Compound; Space group; Theory; Remark; Magnetization M [μ_B/atom]
NaZnP; P4/nmm; r2SCAN+rVV10; -; 0.0
Li7Ge2; Cmmm; r2SCAN; -; 0.0
AlSiS3; P-31m; r2SCAN+D4; -; 0.0
alpha-silicon nitride; P31c; r2SCAN; -; 0.0
Li2PdIn; F-43m; r2SCAN; -; 0.0
rubidium auride (RbAu); Pm-3m; PBE; -; 0.0
RbNaMg2F6; P4mm; PBE0; -; 0.0
Ba(IO3)(NO3); Pmn21; r2SCAN+rVV10; -; 0.0
Ba5Zr5Ge2S19; P21/m; r2SCAN+rVV10; -; 0.0
germanium difluoride (GeF2); P212121; r2SCAN; -; 0.0
CdNbO3; I4122; r2SCAN; -; 0.0
RaTeI; P4bm; r2SCAN; -; 0.0
TlAgSb2Te4; R-3m; r2SCAN; -; 0.0
HgPo; P63/mmc; r2SCAN+rVV10; -; 0.0
Na3Tl; I4/mmm; r2SCAN; -; 0.0
CoVO3; P-1; r2SCAN+U; -; 0.0
dibarium silicide (Ba2Si); Pnma; r2SCAN+rVV10; -; 0.0
ErCuSi; P63/mmc; r2SCAN; 4f moments left out; 0.0
Pd3In4; P4/mmm; PBEsol; -; 0.0
Rb2Pt3S4; Fmmm; r2SCAN+rVV10; -; 0.0
Nd3LuN4; P4/mmm; r2SCAN; 4f moments left out; 0.0
SrGa3; Cmcm; r2SCAN+rVV10; -; 0.0
Ra2P2S6; P-1; r2SCAN+rVV10; -; 0.0
Cs3AgO2; P42/mnm; r2SCAN; -; 0.0